When a neutral vacant arsenic site (VAs) (next to 1 B) in AlBAs2 (space group R3m) (28-atom cell) is calculated with DFT (LDA), the total spin magnetic moment of the cell is 0.926 Bohr magnetons and the largest local magnetic moment (spin contribution) is 0.092 Bohr magnetons.
When substitutional tantalum on the zirconium site (TaZr) in zirconia (ZrO2) (space group P42/nmc) (1 in 8) is calculated with DFT (r2SCAN), the total spin magnetic moment of the cell is 1 Bohr magnetons and the largest local magnetic moment (spin contribution) is 0.700 Bohr magnetons.
We ran PBE+D3(BJ) on K substituting for Ca in Na2CaOF2 (space group P4/mmm) (under +1% of biaxial strain in the (001) plane (on the ordered crystal's own axes), 1 in 4) (remark: doubtful) and found that its total spin magnetic moment of the cell is 1 Bohr magnetons.
When substitutional lead on the gallium site (PbGa) in In3GaAlN5 (space group R3m) (1 in 4) is calculated with DFT (PBE) (remark: doubtful: the moment doesn't fit the electron count, so bands are partly filled on this k-mesh), the total spin magnetic moment of the cell is 0.557 Bohr magnetons and the largest local magnetic moment (spin contribution) is 0.071 Bohr magnetons.
When a neutral vacant nitrogen site (VN) (site 4 of 4) in Zn2SnGeN4 (space group Pc) (32-atom cell) is calculated with PBEsol+U (remark: doubtful: the moment doesn't fit the electron count, so bands are partly filled on this k-mesh), the total spin magnetic moment of the cell is 0.624 Bohr magnetons and the largest local magnetic moment (spin contribution) is 0.103 Bohr magnetons.
When Sc substituting for Zr in BaZrO3 (space group I4/mcm) (1 in 6) is calculated with DFT (r2SCAN) (remark: doubtful: the moment doesn't fit the electron count, so bands are partly filled on this k-mesh), the total spin magnetic moment of the cell is 0.770 Bohr magnetons and the largest local magnetic moment (spin contribution) is 0.068 Bohr magnetons.
We ran rVV10 on a neutral vacant silicon site (VSi) (site 10 of 11) in GeSi11 (space group P3m1) (36-atom cell) (remark: doubtful) and found that its total spin magnetic moment of the cell is 0.108 Bohr magnetons and its largest local magnetic moment (spin contribution) is 0.021 Bohr magnetons.
We ran DFT (PBE) on substitutional aluminum on the germanium site (AlGe) in β-germanium nitride (space group P63/m) (1 in 12) (remark: doubtful) and found that its total spin magnetic moment of the cell is 0.176 Bohr magnetons and its largest local magnetic moment (spin contribution) is 0.150 Bohr magnetons.